First-principles data

Q: What does PBE+D3(BJ) give for a (110) slab of stishovite (silica) (5.9 Å film)?
A: The valence band maximum below the vacuum level is 8.3 eV.
As measured, SiO2 (amorphous) has an ionisation energy of 9.4 eV.

Q: What does PBE+D3(BJ) give for a two-dimensional crystal of nickel(II) bromide (space group R$\bar{3}$m) (3 layers)?
A: The valence band maximum below the vacuum level is 5.9 eV.

Q: What does PBE give for the (11$\bar{2}$0) SnGe$_2$SeTe$_2$ surface (space group P3m1) (6.3 Å film)?
A: The valence band maximum below the vacuum level is 4.6 eV.

Task: estimate the r2SCAN result for the (0001) surface of α-quartz GeO2 (space group P3221) (7.6 Å film).
Answer: valence band maximum below the vacuum level 8.6 eV

Q: What does HSE06@PBE give for the (11-20) surface of CaHfO2F2 (space group R3m) (5.6 Å film)?
A: The valence band maximum below the vacuum level is 8.5 eV.

Q: What does vdW-DF-cx give for a two-dimensional crystal of Sn$_2$HfS$_5$Se (space group Cm) (1 layer)?
A: The valence band maximum below the vacuum level is 6.4 eV.

Q: What does PBE+D3(BJ) give for a two-dimensional crystal of WSSe (space group R3m) (1 layer) (remark: doubtful)?
A: The valence band maximum below the vacuum level is 5.8 eV.

Task: estimate the PBE result for the (010) Al$_2$GaInN$_4$ surface (space group Cm) (8.1 Å film).
Answer: valence band maximum below the vacuum level 5.5 eV